First-principles data

The reaction Si-O + H2 → Si-H + H-O of one molecule with one Si-O bond in low-density non-crystalline SiO$_2$ (lowest value found among bonds of this type) was studied in PBE0-D3(BJ) on r2SCAN+rVV10 geometries (remark: barely checked against measurements; the glass is a bond-switching model; probably about 0.2 eV too low, to judge by coupled cluster on molecules), where its E$_{TS}$ (vs. free gas + empty glass) equals 1.94 eV.
The reaction As-Se + HCl → As-Cl + H-Se of one molecule with one As-Se bond in amorphous-phase As$_2$Se$_3$ (for one 2.42 Å As–Se bond chosen for its low-energy transition state, attacked As coordinated by 3 Se, leaving Se by 2 As, As–Se–As angle 105°) was studied in PBE0-D3(BJ) on r2SCAN+rVV10 geometries (remark: barely checked against measurements; a learned potential made the glass; probably about 0.2 eV too low, to judge by coupled cluster on molecules; the attacked bond doesn't fully break), where its E$_{TS}$ (vs. free gas + empty glass) equals 0.29 eV and its reaction barrier measured from the molecule's most stable state beside the bond equals 0.72 eV.
Within rev-vdW-DF2//r2SCAN+rVV10, the etch step (*Si)3Si• + PF5(g) → (*Si)3SiF + PF4(g) (the dangling bond taking F from PF5) on Si(111), with one F on each top Si atom (1.15 nm² cell) (remark: r2SCAN+rVV10 missed its lab check on barriers; a structure isn't fully relaxed; semilocal DFT tends to lower or remove radicals' barriers) is found to have a TS energy relative to separated reactants of 0.55 eV.